Simulation summary

With MS2, we obtain for neutral antisite Ge on the Te sublattice in a sheet of GaGeTe (24-atom cell, chemical potentials of the pure elements) (remark: doubtful: it includes the strain energy of another functional's geometry) a ΔEf of 1.92 eV.

With DFT-PBEsol, we obtain for a neutral Sr monovacancy in cubic perovskite TiSrO3 (40-atom cell, chemical potentials of the pure elements) a ΔEf of 8.75 eV.

With PET-MAD-S 1.6 (machine-learned potential), we obtain for a neutral Sn-on-Zr antisite in ZrSnS4 [Pc] (24-atom cell, from the pure elements) a ΔEf of 4.70 eV.

Calculations on a neutral C vacancy in Si3C [P-4m2] (32-atom cell, C-rich) with DFT-PBE yield a ΔEf of 1.12 eV.

Calculations on neutral H in an interstitial position in Cd2AsP3 [C2] (24-atom cell, chemical potentials of the pure elements) with DFT-PBEsol (remark: doubtful) yield a ΔEf of 0.97 eV.

Calculations on a neutral O monovacancy (next to 2 In, 1 Sc and 1 Zn) in InZnScO4 [Imma] (28-atom cell, chemical potentials of the pure elements) with DFT-PBE yield a ΔEf of 4.10 eV.

Calculations on a neutral vanadium monovacancy in VGe3 [Pm-3n] (32-atom cell, Ge-rich growth conditions) with DFT (LDA) (remark: doubtful: it includes the strain energy of another functional's geometry) yield a ΔEf of 1.76 eV.

Calculations on a neutral Ga monovacancy (site 2 of 2) in AlGaN2 [P3m1] (32-atom cell, chemical potentials of the pure elements) with DFT-PBEsol yield a ΔEf of 7.42 eV.

Calculations on a neutral Ti monovacancy in TiN (32-atom cell, Ti-rich growth conditions) with PET-OMat-S (machine-learned potential) yield a ΔEf of 3.35 eV.

With DFT (LDA), we obtain for a neutral Ta vacancy in C15 TaV2 [Fd-3m] (24-atom cell, Ta-rich) (remark: doubtful: it includes the strain energy of another functional's geometry) a ΔEf of 5.94 eV.

Calculations on a neutral Cl vacancy in demicheleite-(Cl) (BiSCl) [Pnma] (24-atom cell, from the pure elements) with DFT (LDA) yield a ΔEf of 2.75 eV.

Calculations on a neutral Se monovacancy in PtSSe [C2/m] (36-atom cell, chemical potentials of the pure elements) with PET-MAD-S 1.6 (machine-learned potential) (remark: doubtful: it includes the strain energy of another functional's geometry) yield a ΔEf of 1.80 eV.

With LAK, we obtain for neutral antisite Mo on the Ga sublattice in A15 GaMo3 (32-atom cell, Ga-rich growth conditions) (remark: doubtful: it includes the strain energy of another functional's geometry) a ΔEf of 2.05 eV.

With PBE+D3(BJ), we obtain for a neutral Se monovacancy (site 4 of 4) in W3NbSe8 [Pmm2] (24-atom cell, chemical potentials of the pure elements) a ΔEf of 2.72 eV.

With AM05, we obtain for neutral antisite Fe on the Ag sublattice in AgFe3 [Pm-3m] (32-atom cell, Fe-rich growth conditions) (remark: doubtful: it includes the strain energy of another functional's geometry) a ΔEf of 0.81 eV.

Calculations on a neutral C vacancy (next to 3 Ta and 3 Zr) in ZrTa3C4 [P21/m] (32-atom cell, from the pure elements) with MACE-MPA-0 (machine-learned potential) yield a ΔEf of 0.87 eV.

Calculations on a neutral C monovacancy (site 2 of 6) in VNbTa2Ti2C6 [Amm2] (24-atom cell, chemical potentials of the pure elements) with DFT (r2SCAN) yield a ΔEf of 0.35 eV.

With PET-OMat-S (machine-learned potential), we obtain for a neutral N monovacancy (next to 6 Mo) in Mo3NbN4 [P-6m2] (32-atom cell, chemical potentials of the pure elements) a ΔEf of 1.29 eV.

With DFT-PBE, we obtain for a neutral Co-on-Si antisite (next to 3 Co, 1 Ni and 6 Si) in CoNiSi4 [C2/m] (36-atom cell, from the pure elements) a ΔEf of 1.08 eV.

Calculations on a neutral Cu vacancy in AlCu [P4/mmm] (32-atom cell, Cu-rich) with DFT-PBEsol yield a ΔEf of 0.27 eV.

With SevenNet-0 (machine-learned potential), we obtain for a neutral P-on-In antisite in InGaPSb [Pmm2] (under -1.6% of biaxial strain in the (001) plane (on the ordered crystal's own axes), 32-atom cell, from the pure elements) a ΔEf of 0.90 eV.

Calculations on neutral antisite S on the Se sublattice in CdZn2Hg3S3Se3 [P31m] (36-atom cell, chemical potentials of the pure elements) with RPBE (remark: doubtful: it includes the strain energy of another functional's geometry) yield a ΔEf of -0.35 eV.

With DFT-PBEsol, we obtain for a neutral N monovacancy (site 1 of 3) in Al2Ga2N3As [Pm] (32-atom cell, chemical potentials of the pure elements) a ΔEf of 2.80 eV.

With DFT-PBE, we obtain for the neutral Li self-interstitial in Bi2LiKO6 [R3] (30-atom cell, chemical potentials of the pure elements) (remark: doubtful: it includes the strain energy of another functional's geometry) a ΔEf of -3.31 eV.